Calculated properties

| Compound | Space group | System | Functional | Remark | Result |
|---|---|---|---|---|---|
| Bi2S6O21 | P-1, no. 2 | - | r2SCAN meta-GGA | - | E_above_hull 0.0 meV per atom; cohesive energy per atom 4.19 eV/atom; ρ 4.01 g/cm^3; DFT+SOC formation energy -1.317 eV/atom |
| 4H-SiC | P63mc | Be on Si's site next to P on C's site | HSE06 hybrid DFT | - | M_tot (q = 0) 1 Bohr magnetons; M_tot (q = -1) 0 Bohr magnetons |
| (100) BaMg4Sn2 surface | P4_2/mnm, no. 136 | terminated by half a plane of Ba, with Mg beneath | r2SCAN meta-GGA | - | outward relaxation of surface Ba atoms relative to the slab center -0.16 Å |
| Ba3CdTa2O9 | P-3m1, no. 164 | Ba-site La, Wyckoff position 2d (1/3, 2/3, 0.34) | r2SCAN with HSE06 band edges | further charges may be stable | number of unpaired electrons per defect of charge +1 0.00; number of unpaired electrons per defect of charge 0 1 |
| tetragonal scheelite LuNbO4 | - | Nb-site W | HSE06 hybrid DFT | further charges may be stable | trap level E_t − E_v (+/0) 3.90 eV; trap depth E_c − E_t (+/0) 1.45 eV |
| (010) Ba4Y2Fe2O11 surface | Pmc2_1, no. 26 | O-terminated, with 2 O beneath | r2SCAN+U | - | calculated forbidden gap width at the crystal surface 0.66 eV |
| ordered TiPtSn0.5Si0.5 | Pm, no. 6 | vacancy on the Sn sublattice, Wyckoff position 1b at (0.37, 0.5, 0.62) | r2SCAN with HSE06 band edges | further charges may be stable | trap level E_t − E_v (2+/+) 0.30 eV; trap depth E_c − E_t (2+/+) 1.13 eV; trap level E_t − E_v (+/0) 0.61 eV; trap depth E_c − E_t (+/0) 0.82 eV; trap level E_t − E_v (0/−) 0.76 eV; trap depth E_c − E_t (0/−) 0.67 eV |
| (100) HgCd2Te2Se surface | Cmc2_1, no. 36 | Te-terminated, with Cd beneath | r2SCAN+rVV10 | - | surface formation energy 0.34 J m⁻² |